Formula, Symmetry, Case, Method, Remark, Result
MoZr2HfC4, R3m, -, HSE06, doubtful: it includes the strain energy of another functional's geometry, formation energy -0.75 eV per atom
Ba3Sr, -, "(001) film, about 14 Å thick ({110} on the underlying cubic axes), with La for the outermost Ba", r²SCAN, -, work function 2.72 eV
Pt3Rh, R-3m, -, PBEsol, -, density of states within about 0.2 eV of the Fermi level 1.782 states/eV per atom; mean Fermi velocity 3.709 10⁵ m/s
In5GaP2As4, P3m1, "neutral In-on-P antisite (next to 4 In), 36-atom cell", MS-PBEl, "doubtful: the moment doesn't fit the electron count, so bands are partly filled on this k-mesh", calculated gap between filled and empty levels 0.000 eV
V2Ti3ZrSi6, Pm, "neutral Si(Ti) (next to 8 Si and 4 Ti), 24-atom cell, chemical potentials of the pure elements", r2SCAN+SOC, doubtful: it includes the strain energy of another functional's geometry, formation energy 2.03 eV
NbMo3Al2C2, P3m1, "Ge substituting for Al (next to 6 Al, 3 Mo and 3 Nb), 1 in 8", r²SCAN, -, density of states within about 0.4 eV of the Fermi level 0.526 states/eV per atom
(1 0 0)-oriented Li4OBr2 surface, I4/mmm, d_slab = 7.8 Å, r2SCAN+D3(BJ)-ATM, -, electron affinity 1.36 eV
(0 1 0)-oriented NiCr4 surface, Fmmm, d_slab = 5.8 Å, PBEsol, doubtful, surface energy 3.34 J/m²